Computed values

Q: What does DFT-r2SCAN give for Ba24RhB8O24P7 (space group No. 164)?
A: The bulk modulus is 49 GPa.

Task: estimate the r2SCAN+rVV10 result for Zn3IO5F3 (space group No. 65).
Answer: bulk modulus 143 GPa

Task: estimate the r2SCAN+rVV10 result for SnRbGeSiP3 (space group No. 87).
Answer: bulk modulus 15 GPa

Task: estimate the DFT-r2SCAN result for ZnNa2GeTe4 (space group No. 82).
Answer: bulk modulus 23 GPa

Q: What does DFT-r2SCAN give for Li32ScHf15N31 (space group Cm)?
A: The bulk modulus is 138 GPa.

Q: What does DFT-r2SCAN give for Al3CdAg4 (space group No. 156)?
A: The bulk modulus is 97 GPa.

Q: What does DFT-r2SCAN give for Hg6Ti2Hf7 (space group No. 165)?
A: The bulk modulus is 95 GPa.

Q: What does DFT-r2SCAN give for ordered CsBa0.5Ca0.5H3 (space group No. 225)?
A: The bulk modulus is 20 GPa.

Q: What does DFT-r2SCAN give for Zr4N5 (space group No. 11)?
A: The bulk modulus is 228 GPa.

Task: estimate the DFT-r2SCAN result for Ti3MnN4 (space group No. 221).
Answer: bulk modulus 266 GPa

Q: What does DFT-r2SCAN give for ZnNi2Co2 (space group No. 139)?
A: The bulk modulus is 195 GPa.

Task: estimate the DFT-r2SCAN result for Zr2InN2 (space group No. 160).
Answer: bulk modulus 136 GPa

Task: estimate the DFT-r2SCAN result for Ta8SbS (space group No. 99).
Answer: bulk modulus 142 GPa

Q: What does DFT-r2SCAN give for W2P (space group No. 11)?
A: The bulk modulus is 281 GPa.

Task: estimate the r2SCAN+rVV10 result for MgAgPS4 (space group No. 82).
Answer: bulk modulus 41 GPa

Q: What does r2SCAN+U give for Al2CuO4 (space group No. 74)?
A: The bulk modulus is 218 GPa.

Task: estimate the DFT-r2SCAN result for IrLiO3 (space group No. 12).
Answer: bulk modulus 94 GPa

Task: estimate the DFT-r2SCAN result for Mg3Se2S (space group No. 194).
Answer: bulk modulus 70 GPa

Q: What does r2SCAN+U give for Mn3Co2Li3O8 (space group No. 42)?
A: The bulk modulus is 138 GPa.

Task: estimate the r2SCAN+rVV10 result for ScCs6Sb3 (space group No. 11).
Answer: bulk modulus 14 GPa

Q: What does r2SCAN+D4 give for La7O8Te2 (space group No. 139)?
A: The bulk modulus is 45 GPa.

Task: estimate the r2SCAN+rVV10 result for Cs4AsSe4 (space group P-1).
Answer: bulk modulus 14 GPa

Task: estimate the DFT-PBEsol result for Y2C (space group No. 166).
Answer: bulk modulus 63 GPa

Task: estimate the DFT-r2SCAN result for Rb2SnP2 (space group Ibam).
Answer: bulk modulus 22 GPa

Q: What does DFT-r2SCAN give for Sr3CdB8S16 (space group P2)?
A: The bulk modulus is 48 GPa.

Task: estimate the r2SCAN+rVV10 result for Ag2S (space group Cmcm).
Answer: bulk modulus 46 GPa

Q: What does r2SCAN+rVV10 give for MoCrAs22Te12Se24 (space group No. 1)?
A: The bulk modulus is 28 GPa.

Task: estimate the DFT-r2SCAN result for AlPdF5 (space group No. 15).
Answer: bulk modulus 62 GPa

Task: estimate the DFT-r2SCAN result for BiPtTe (space group P-3m1).
Answer: bulk modulus 41 GPa

Q: What does DFT-r2SCAN give for AlK2F5 (space group No. 63)?
A: The bulk modulus is 45 GPa.

Q: What does DFT-r2SCAN give for Ti7Pd11In2 (space group P4/mmm)?
A: The bulk modulus is 153 GPa.

Q: What does DFT-r2SCAN give for ordered Cs0.5Rb0.5TeOF5 (space group No. 1)?
A: The bulk modulus is 14 GPa.